First-principles data

| Crystal | Symmetry | System | Theory | Theoretical band gap [eV] |
|---|---|---|---|---|
| SrAgAl₃Ga₃ intermetallic | P4mm | - | rMS-RPBEl | 0.0 |
| MgPb₄S₄Se | Imm2 | (100) slab, slab thickness = 4.1 Å | HSE06 | 2.5 |
| NbW8 | I4/mmm | (100) surface, 14.3 Å film | HSE06 | 0.0 |
| Mg₃La₃PdIn₂ intermetallic | P-62m | (10-10) slab, slab thickness = 13.2 Å | HSE06 | 0.0 |
| NbMo₅ intermetallic | C2/m | - | r²SCAN+SOC | 0.0 |
| barium tin niobium oxide (BaSnNb₂O₈) | C2/m | (100) slab, slab thickness = 9.0 Å | HSE06 | 2.9 |
| Cs₃F₂Cl | P-3m1 | (10-10) slab, slab thickness = 11.4 Å | LDA | 3.9 |
| CuTaNbSb3 | I212121 | - | PBEsol+DMFT | 0.0 |